{"formula": "CuIn", "sg": "P6/mmm, #191", "xc": "DFT-PBEsol", "volume [Å³ per atom]": 18.1}
{"formula": "Sr2Ir2GaGe", "sg": "P4mm", "xc": "PET-OMat-S (machine-learned potential)", "volume [Å³ per atom]": 23.9}
{"formula": "Pb2CdSe2Te", "sg": "P-3m1, #164", "xc": "DFT (r2SCAN)", "volume [Å³ per atom]": 28.8}
{"formula": "In5Sn6", "sg": "C2/m", "xc": "PET-OMAD-S (machine-learned potential)", "remark": "doubtful: it relaxed to a cell whose proportions differ from the given one's by over 8%", "volume [Å³ per atom]": 27.1}